Simulation summary

When the point defect Sb_Se in SnTiS3Se [Imm2] (1/6 substitution) is calculated with DFT (r2SCAN), the density of states within about 0.4 eV of the Fermi level is 0.245 states/eV per atom.

We ran TM on TaK2Br4I2 [I4/mmm] and found that its density of states within about 0.4 eV of the Fermi level is 0.682 states/eV per atom.

We ran DFT (r2SCAN) on the point defect V_Al^× in AlInSc [P-6m2] (periodic cell with 36 atoms) and found that its density of states within about 0.4 eV of the Fermi level is 0.444 states/eV per atom.

We ran DFT (r2SCAN) on ordered Mg0.375Zn0.625O [Pm] and found that its lattice constant a is 5.582 Å, its lattice constant b is 3.225 Å, its lattice constant c is 10.68 Å, its density is 4.628 g/cm³, its mean distance to the nearest neighbour is 1.969 Å and its β of the conventional cell is 100.1 °.

We ran PET-OMat-S (machine-learned potential) on the Ag3AuPt2(0001) surface [P-3m1] (21.2 Å thick) and found that its surface energy is 0.92 J/m2.

We ran DFT (PBEsol) on the point defect Mg_Ir^× in Ir2TaMg [P4/mmm] (32-atom supercell, elemental reference states) and found that its formation energy is 1.36 eV.

When H3CdSI3 [P1] is calculated with rVV10, the volume is 28.7 Å³/atom.

When the point defect Au_Cd in Pb2ZnCdCs4 [C2/m] (1/4 substitution) is calculated with r2SCAN+rVV10, the substitution energy is 0.07 eV.

When BiSbSe4 [P-1] is calculated with rev-vdW-DF2, the volume is 28.9 Å³/atom.

We ran DFT (PBEsol) on the RuMnNbTi(110) surface [P4mm] (10.7 Å thick) and found that its density of states within about 0.2 eV of the Fermi level is 0.768 states/eV per atom.

We ran DFT (PBEsol) on the point defect Cu_Pt (site 2 of 3) in Pt4MgCa2Ge3 [C222] (1/12 substitution) (remark: doubtful: the cells may differ in a second way, such as a distortion that only some of them made, so their differences needn't come from the stated change) and found that its density of states within about 0.4 eV of the Fermi level is 0.493 states/eV per atom.

When PtTiSi2 [Pmn21] is calculated with PET-OMat-S (machine-learned potential), the formation energy is -0.58 eV/atom.

When the (11-20) surface of TaNb2VN4 [P3m1] (7.2 Å film) is calculated with DFT (r2SCAN) (remark: doubtful), the surface energy is 2.98 J/m2.

When the point defect Pt_Ga^× (site 1 of 3) in Ga4Pd3PtSr2 [P-4m2] (30-atom supercell, elemental reference states) is calculated with DFT (r2SCAN), the formation energy is 0.29 eV.

We ran HISS on the point defect Fe_Co^× in Co4FeTa [F-43m] (periodic cell with 24 atoms) and found that its density of states within about 0.4 eV of the Fermi level is 0.227 states/eV per atom, its spin polarisation near the Fermi level is 18.36 %, its net spin moment of the cell is 36.89 μB and its largest spin moment on one atom is 3.247 μB.

We ran rMS-RPBEl on the Al2Ir6B(111) surface [Fm-3m] (13.6 Å thick) (remark: doubtful: it includes the strain energy of another functional's geometry) and found that its surface energy is 2.42 J/m2.